{"formula": "Ru(0001) with 1 ML of H in fcc sites", "case": "Si atom (in C9H24NO3Si, which has no bond to the surface; bonded to 3 O and C) of reacted (3-aminopropyl)triethoxysilane (turned into C9H24NO3Si (with H from the slab, with no bond to the surface)), surface concentration Γ = 0.63 nm⁻²", "xc": "r2SCAN ΔSCF on r2SCAN+rVV10 geometries", "remark": "not checked against measurements; other products may be lower", "initial-state part of the Si 2p3/2 shift (relative to Si bonded to 3 O and C in gaseous APTES, after adding the adsorbate-free surface's work function) [eV]": 1.91}
{"formula": "bare Si(100), with buckled dimers (p(2×2))", "case": "Si atom (in H2ISi; bonded to 2 H and I, and to Si of the surface) of reacted SiH2I2 (split into H2ISi (on Si) and I (on Si)), coverage 0.85 per nm²", "xc": "r2SCAN ΔSCF on r2SCAN+rVV10 geometries", "remark": "not checked against measurements; other products may be lower", "initial-state contribution to the Si 2p3/2 core-level shift relative to Si bonded to 2 H and 2 I in gas-phase SiH2I2 [eV]": 0.07}